Formula & Symmetry & Functional & Direct absorption onset at α = 1 μm⁻¹ [eV] & Calculated absorption onset relative to the band gap [eV] & Direct absorption onset at α = 10 μm⁻¹ [eV] & Direct optical absorption coefficient α at λ = 589 nm [per μm] & Maximum theoretical PV efficiency for a 0.5-micrometer-thick absorber (direct absorption only) [%] \\
\hline
cesium zinc hydride (Cs₃ZnH₅) & I4/mcm & r²SCAN shifted to the HSE06 gap & 3.90 & 0.20 & 4.99 & 0.00 & 0.1 \\
C3H5KN4O3S & P21/c & r²SCAN+rVV10 shifted to the HSE06 gap & 6.67 & 0.75 & 6.87 & 0.00 & 0.0 \\
calcium yttrium oxide (CaY₂O₄) & Cmcm & r²SCAN shifted to the HSE06 gap & 5.21 & 0.49 & 5.89 & 0.00 & 0.0 \\
C5H8N2 & P21/c & r²SCAN+rVV10 shifted to the HSE06 gap & 5.78 & 0.10 & 5.95 & 0.00 & 0.0 \\
strontium yttrium bromide (SrYBr₅) & P2₁/m & r²SCAN+rVV10 shifted to the HSE06 gap & 4.22 & 0.07 & 5.07 & 0.00 & 0.0 \\
NaSbBr₂F₄ & P4₂/m & r²SCAN shifted to the HSE06 gap & 4.23 & 0.39 & 5.53 & 0.00 & 0.0 \\
K₂MnGeF₆ & R3̄ & r²SCAN+U shifted to the HSE06 gap & 5.02 & 0.37 & 5.40 & 0.00 & 0.0 \\
cesium ytterbium chloride (Cs₂YbCl₄) & I4/mmm & r²SCAN+rVV10 shifted to the HSE06 gap & 3.29 & 0.46 & 4.03 & 0.00 & 2.9 \\
Cs₂RbOF & Cmcm & r²SCAN+rVV10 shifted to the HSE06 gap & 3.25 & 0.35 & 4.22 & 0.00 & 2.3 \\
monoclinic wolframite-type copper(II) tungstate & - & r²SCAN shifted to the HSE06 gap & 3.54 & 0.18 & 3.60 & 0.00 & 1.1 \\
LAO & P1̄ & r²SCAN shifted to the HSE06 gap & 6.44 & 0.44 & 6.89 & 0.00 & 0.0 \\
copper(II) hexafluorotitanate & P1̄ & r²SCAN shifted to the HSE06 gap & 4.61 & 0.05 & 6.18 & 0.00 & 0.0 \\
cadmium aluminum oxide (CdAl₄O₇) & C2/c & r²SCAN shifted to the HSE06 gap & 5.35 & 0.44 & 6.57 & 0.00 & 0.0 \\
strontium rhodium titanium oxide (Sr₄Rh₂TiO₉) & P321 & r²SCAN shifted to the HSE06 gap & 3.83 & 0.00 & 3.86 & 0.00 & 0.2 \\
Hg₂SeO₂F₂ & P2/c & r²SCAN+rVV10 shifted to the HSE06 gap & 4.62 & 0.29 & 4.74 & 0.00 & 0.0 \\
calcium hexaborate & P2₁/c & r²SCAN shifted to the HSE06 gap & 8.35 & 0.66 & 8.81 & 0.00 & 0.0 \\